Computed values

Mo1 Ti1 (space group Cmmm), Ti_Mo⁰, 32-site supercell, μ_Ti at the Ti-rich limit by r²SCAN+D3(BJ)-ATM (remark: doubtful: it includes the strain energy of another functional's geometry) -> defect formation enthalpy ΔH_f 0.00 eV
Ge2 Hf1 O8 Zr1 (space group C2), Hf_Ge⁰ (site 2 of 2), supercell size: 24 atoms, reference: pure elements by MACE-MPA-0+D3(BJ) (machine-learned potential) -> defect formation enthalpy ΔH_f -4.92 eV
Al1 Ga1 N1 P1 (space group P3m1), V_Ga⁰ (next to 1 N and 3 P), -1% biaxial strain in the (0001) plane of the ordered structure, 32-atom supercell, referenced to the pure elements by RPBE (remark: doubtful: it includes the strain energy of another functional's geometry) -> defect formation enthalpy ΔH_f -1.76 eV
TiOsP (space group P31m), neutral He interstitial, 27-atom cell, from the pure elements by r²SCAN -> defect formation enthalpy ΔH_f 3.19 eV
titanium nitride (space group P6_3/mmc), V_Ti⁰, 36-site supercell, μ_N at the N-rich limit by PBEsol -> defect formation enthalpy ΔH_f 1.07 eV
Zr2S2SeTe, neutral S vacancy (site 1 of 2) in a sheet, 36-atom cell, from the pure elements by PBE -> defect formation enthalpy ΔH_f 3.16 eV
Cu6 Ga1 Sn1 (space group P-6m2), V_Cu⁰ (site 2 of 2), supercell size: 24 atoms, reference: pure elements by PET-OMAD-S (machine-learned potential) -> defect formation enthalpy ΔH_f 0.49 eV
Hf2Ti2NbN5 (space group Cm), neutral Ti vacancy (site 2 of 2), 30-atom cell, from the pure elements by PET-MAD-S 1.6 (machine-learned potential) -> defect formation enthalpy ΔH_f 2.28 eV
Al1 In1 Mg1 O4 (space group R3m), Cu_i⁰, supercell size: 28 atoms, reference: pure elements by r²SCAN -> defect formation enthalpy ΔH_f 4.82 eV
Ir2 O8 Ru1 W1 (space group Cmmm), V_Ir⁰, supercell size: 24 atoms, reference: pure elements by revTPSS (remark: doubtful: it includes the strain energy of another functional's geometry) -> defect formation enthalpy ΔH_f 0.80 eV
In1 N5 Sc3 Y1 (space group Cm), V_N⁰ (next to 1 In and 5 Sc), supercell size: 30 atoms, reference: pure elements by LAK (remark: doubtful: it includes the strain energy of another functional's geometry) -> defect formation enthalpy ΔH_f 3.73 eV
zirconium silicon sulfide (space group P4/nmm), V_S⁰, supercell size: 24 atoms, reference: pure elements by PBE (remark: doubtful: it includes the strain energy of another functional's geometry) -> defect formation enthalpy ΔH_f 3.36 eV